Computed values

When an O atom (bonded to 2 Ga and 1 Zn; 3.92 Å from the defect) at interstitial H (charge +1; as a hydroxyl; nearest metals Zn at 2.4 Å, Ga at 2.4 Å, Ga at 2.5 Å, Ga at 2.5 Å and Zn at 2.6 Å) in non-crystalline In–Ga–Zn oxide with [In]:[Ga]:[Zn] = 1:3:6 is calculated with HSE06 on r2SCAN geometries (remark: such values missed their lab check; a learned potential made the glass; includes a lasting rearrangement of the glass), the quadrupole coupling C_Q of ¹⁷O is 5.30 MHz.
When a Pd atom occupying an Al lattice site (Pd_{Al}) in α-Al2O3 is calculated with DFT-HSE06, the distance from the Pd atom to its nearest neighbour, O (charge -2) is 2.06 Å, the displacement of the Pd atom from the lattice site (charge -2) is 0.28 Å, the distance from the Pd atom to its nearest neighbour, O (charge -3) is 2.07 Å and the displacement of the Pd atom from the lattice site (charge -3) is 0.93 Å.
We ran r2SCAN with HSE06 band edges on Mg on C's site in 4H-SiC (P63mc) (on the 2a site with 4 Si neighbours at a mean 1.89 Å) (remark: the host's gap may be too narrow) and found that its transition level above valence band (+2/0) is 1.93 eV and its transition level below conduction band (+2/0) is 1.20 eV.
We ran BEEF-vdW on rev-vdW-DF2 geometries on an ordered monolayer of the thiol C12H23F3S (R-SH → RS* + H*, R = 12,12,12-trifluorododecyl, H* on a surface anion) on clean Cu2O(111) surface (remark: this kind of calculation missed its lab check; a non-stoichiometric surface may be more stable; at one density or more, includes a rearrangement of the surface) and found that its packing density with the lowest energy per molecule (out of 2.15 and 3.23) is 3.23 molecules/nm².
When the reaction Hf* + 4 HCOOH(g) → Hf vacancy holding 4 H + Hf(HCOO)4(g) at a top Hf atom (originally bonded to 5 O) on clean amorphous HfO2 surface (1.19 nm² cell) is calculated with RPBE//r2SCAN+rVV10 (remark: r2SCAN+rVV10 missed its lab check on which materials etch; one patch of a glass that a learned potential made), the overall reaction energy per atom removed is -2.12 eV.
We ran r2SCAN+rVV10//rev-vdW-DF2 on the loss of one H atom from adsorbed NH3 to the Pt(111) surface, leaving NH2* and H* (remark: the same calculation in rev-vdW-DF2 missed its lab check) and found that its activation barrier from the adsorbed reactant is 1.41 eV and its energy of the transition state relative to the gas-phase reactant is 0.05 eV.
When La migration by the vacancy mechanism in TiSi2 (Fddd) (on Si's site, paired with a vacancy of Si, axes a < b < c) is calculated with optB86b-vdW on r2SCAN geometries (remark: not checked against measurements; activation energies built on it missed their lab check), the migration barrier (in all three dimensions) is 2.08 eV and the top of the highest hop in which the guest moves (above the lowest guest-vacancy pair) is 1.39 eV.
When Pd_Ir at the unstable stacking fault along the 1/6[11-2] slip path on (111) in Ir (Fm-3m) is calculated with DFT-r2SCAN, the Bader charge of Pd (on the site nearest the fault plane) is 0.04 e, the distance from Pd to its nearest atom (on the site nearest the fault plane) is 2.701 Å, the Bader charge of Pd (far from the fault) is 0.05 e, the distance from Pd to its nearest atom (far from the fault) is 2.738 Å and the relaxation volume (far from the fault) is 0.5 Å³.